First-principles data

Q: What does LAK on r²SCAN geometries give for an In atom (bonded to 6 O at 2.15 to 2.36 Å) in amorphous In-Ga-Zn oxide (In:Ga:Zn = 3:2:1) (defect-free, quenched sample 8) (remark: such values missed their lab check, which had only other elements; a learned potential made the glass)?
A: The quadrupole coupling C_Q of ¹¹⁵In is -239 MHz.

Task: estimate the r2SCAN meta-GGA result for an In atom (bonded to 6 O; 3.70 Å from the defect) at an O vacancy holding one H (charge +1; as H on metal; the missing O was bonded to 2 Ga and 1 Zn; nearest metals Ga at 1.8 Å, Zn at 1.9 Å, Ga at 2.8 Å, Ga at 3.2 Å and In at 3.5 Å) in a-In–Ga–Zn–O with cation ratio In:Ga:Zn = 10:1:1 (remark: such values missed their lab check, which had only other elements; a learned potential made the glass).
Answer: quadrupole coupling C_Q of ¹¹⁵In 167 MHz and field-gradient asymmetry η 0.49

Q: What does HSE06 on r²SCAN geometries give for an In atom (bonded to 6 O; 3.27 Å from the defect) at an O vacancy (charge +2; the missing O was bonded to 4 In; nearest metals In at 2.0 Å, In at 2.5 Å, In at 2.9 Å, In at 3.0 Å and Zn at 3.2 Å) in a-In-Zn-O (cation ratio In:Zn = 5:1) (remark: such values missed their lab check, which had only other elements; a learned potential made the glass; includes a lasting rearrangement of the glass)?
A: The quadrupole coupling C_Q of ¹¹⁵In is 186 MHz.

Q: What does r2SCAN meta-GGA give for an In atom (bonded to 5 O; 3.03 Å from the defect) at interstitial H (charge +1; as a hydroxyl; nearest metals Ga at 2.5 Å, Ga at 2.5 Å, Ga at 2.8 Å, Ga at 2.8 Å and In at 3.0 Å) in a-In–Ga–Zn–O with cation ratio In:Ga:Zn = 1:4:1 (remark: such values missed their lab check, which had only other elements; a learned potential made the glass)?
A: The quadrupole coupling C_Q of ¹¹⁵In is 314 MHz and the field-gradient asymmetry η is 0.59.

Task: estimate the LAK on r²SCAN geometries result for an In atom (bonded to 6 O; 3.57 Å from the defect) at interstitial H (charge -1; as H on metal; nearest metals Ga at 1.6 Å, In at 2.6 Å, Ga at 2.7 Å, Zn at 2.7 Å and Ga at 2.8 Å) in amorphous In-Ga-Zn oxide (In:Ga:Zn = 2:1:1) (remark: such values missed their lab check, which had only other elements; a learned potential made the glass; usually not the lowest form at this charge).
Answer: quadrupole coupling C_Q of ¹¹⁵In 166 MHz

Q: What does LAK on r²SCAN geometries give for an In atom (bonded to 4 O and 1 H; to 5 O without the defect; 1.91 Å from the defect) at an O vacancy holding one H (charge -1; as H on metal; the missing O was bonded to 1 In and 3 Ga; nearest metals In at 1.5 Å, Ga at 1.7 Å, Ga at 2.1 Å, Ga at 2.7 Å and Ga at 3.0 Å) in amorphous In-Ga oxide (In:Ga = 1:1) (remark: such values missed their lab check, which had only other elements; a learned potential made the glass; metals trap two of the electrons, and in HSE06 such forms are almost never as stable as charge +1; includes a lasting rearrangement of the glass)?
A: The quadrupole coupling C_Q of ¹¹⁵In is 268 MHz.

Task: estimate the r²SCAN with semicore states result for an In atom (bonded to 6 O at 2.12 to 2.32 Å) in a-In-Ga-O (cation ratio In:Ga = 2:1) (pristine structure from quench run 3) (remark: such values missed their lab check, which had only other elements; a learned potential made the glass).
Answer: quadrupole coupling C_Q of ¹¹⁵In -250 MHz

Task: estimate the r2SCAN meta-GGA result for an In atom (neighbours O at 2.09, 2.21, 2.21, 2.23 and 2.37 Å; H at 1.88 Å; nearest metal Zn at 2.95 Å; 1.88 Å from the defect) at an O vacancy holding one H (charge -1; as H on metal; the missing O was bonded to 2 In, 1 Ga and 1 Zn; nearest metals In at 2.0 Å, In at 2.2 Å, Zn at 2.5 Å, Ga at 3.0 Å and Zn at 3.1 Å) in a-In–Ga–Zn–O with cation ratio In:Ga:Zn = 2:1:3 (remark: such values missed their lab check, which had only other elements; a learned potential made the glass; metals trap two of the electrons, and in HSE06 such forms are almost never as stable as charge +1).
Answer: quadrupole coupling C_Q of ¹¹⁵In -260 MHz and field-gradient asymmetry η 0.67

Q: What does HSE06 on r²SCAN geometries give for an In atom (bonded to 4 O; to 5 O without the defect; 2.29 Å from the defect) at an O vacancy holding one H (charge +1; as H on metal; the missing O was bonded to 3 In and 1 Zn; nearest metals In at 1.9 Å, In at 2.3 Å, In at 2.3 Å, Zn at 2.7 Å and In at 3.3 Å) in a-In-Zn-O (cation ratio In:Zn = 2:1) (remark: such values missed their lab check, which had only other elements; a learned potential made the glass)?
A: The quadrupole coupling C_Q of ¹¹⁵In is 195 MHz.

Q: What does LAK on r²SCAN geometries give for an In atom (bonded to 4 O; 3.70 Å from the defect) at an O vacancy holding two H (charge 0; as two H on metals; the missing O was bonded to 2 In and 2 Zn; nearest metals Zn at 1.9 Å, In at 2.2 Å, In at 2.5 Å, Zn at 2.7 Å and Zn at 3.6 Å) in a-In-Zn-O (cation ratio In:Zn = 1:5) (remark: such values missed their lab check, which had only other elements; a learned potential made the glass)?
A: The quadrupole coupling C_Q of ¹¹⁵In is -201 MHz.

Task: estimate the HSE06 on r²SCAN geometries result for an In atom (bonded to 6 O; 2.00 Å from the defect) at an O vacancy (charge +2; the missing O was bonded to 3 In and 1 Zn; nearest metals In at 2.0 Å, Zn at 2.2 Å, In at 2.4 Å, In at 2.5 Å and In at 3.5 Å) in amorphous In-Zn oxide (In:Zn = 1:1) (remark: such values missed their lab check, which had only other elements; a learned potential made the glass).
Answer: quadrupole coupling C_Q of ¹¹⁵In 138 MHz

Task: estimate the r2SCAN meta-GGA result for an In atom (bonded to 6 O; 2.65 Å from the defect) at interstitial H (charge -1; as a hydroxyl; nearest metals Ga at 2.2 Å, Ga at 2.3 Å, In at 2.7 Å, Ga at 3.3 Å and Ga at 3.6 Å) in a-In-Ga-O (cation ratio In:Ga = 1:5) (remark: such values missed their lab check, which had only other elements; a learned potential made the glass; the structure isn't a minimum in HSE06; it may ionize in a larger cell; metals trap two of the electrons, and in HSE06 such forms are almost never as stable as charge +1).
Answer: quadrupole coupling C_Q of ¹¹⁵In 271 MHz and field-gradient asymmetry η 0.52

Task: estimate the LAK on r²SCAN geometries result for an In atom (bonded to 6 O at 2.08 to 2.61 Å) in a-In-Zn-O (cation ratio In:Zn = 1:2) (pristine structure from quench run 3) (remark: such values missed their lab check, which had only other elements; a learned potential made the glass; the sign means little, as η is near 1).
Answer: quadrupole coupling C_Q of ¹¹⁵In 133 MHz

Task: estimate the LAK on r²SCAN geometries result for an In atom (bonded to 6 O at 2.10 to 2.61 Å) in a-In–Ga–Zn–O with cation ratio In:Ga:Zn = 2:3:1 (pristine structure from quench run 7) (remark: such values missed their lab check, which had only other elements; a learned potential made the glass).
Answer: quadrupole coupling C_Q of ¹¹⁵In 155 MHz

Q: What does LAK on r²SCAN geometries give for an In atom (bonded to 4 O; to 5 O without the defect; 4.00 Å from the defect) at interstitial H (charge -1; as a hydroxyl; nearest metals In at 2.6 Å, In at 2.6 Å, In at 2.9 Å, In at 3.2 Å and In at 3.5 Å) in a-In-Ga-O (cation ratio In:Ga = 3:1) (remark: such values missed their lab check, which had only other elements; a learned potential made the glass; metals trap two of the electrons, and in HSE06 such forms are almost never as stable as charge +1; the sign means little, as η is near 1)?
A: The quadrupole coupling C_Q of ¹¹⁵In is 280 MHz.

Q: What does HSE06 on r²SCAN geometries give for an In atom (bonded to 5 O; 3.32 Å from the defect) at an O vacancy with one H 4.0 Å away (charge -1; as H on metal; the missing O was bonded to 2 In and 1 Ga; the metals nearest to the vacant site are Zn at 1.7 Å, In at 2.0 Å, In at 2.5 Å, Zn at 3.0 Å and Ga at 3.5 Å) in amorphous InGaZnO4 (cooled at 270 K/ps) (remark: such values missed their lab check, which had only other elements; a learned potential made the glass; it may ionize in a larger cell; metals trap two of the electrons, and in HSE06 such forms are almost never as stable as charge +1)?
A: The quadrupole coupling C_Q of ¹¹⁵In is 234 MHz.